DFT results

HSE06 hybrid DFT run on SnB2TiSe6 (R-3) finished: calculated band gap E_g = 0.92 eV
HSE06+D3(BJ) run on Bi2Te3-type indium sesquitelluride (R-3m), under uniaxial strain of +3% in the [11-20] direction finished: calculated band gap E_g = 0.00 eV; vs expt.: unstrained In2Te3 (F-43m): band gap 1.04 eV (298 K, indirect)
HSE06 hybrid DFT run on GaAlNAs (R3m), +2.4% shear strain between [0001] and [11-20] finished: calculated band gap E_g = 0.00 eV
HSE12s run on Gd3GaO (Pm-3m), under uniaxial strain of -3.6% in the [001] direction (remark: not the ground state) finished: calculated band gap E_g = 0.00 eV
HSE06 hybrid DFT run on W2TiMoSe8 (Pmm2), +0.75% shear strain between [010] and [100] finished: calculated band gap E_g = 0.00 eV
HSE03 run on WRu3 (Pm-3m) finished: calculated band gap E_g = 0.00 eV
HSE12 run on Ta4Mo3 (P6/mmm) finished: calculated band gap E_g = 0.00 eV
r2SCAN meta-GGA run on ordered In0.25Ga0.75P0.25Sb0.25As0.5 (Pmm2) finished: calculated band gap E_g = 0.54 eV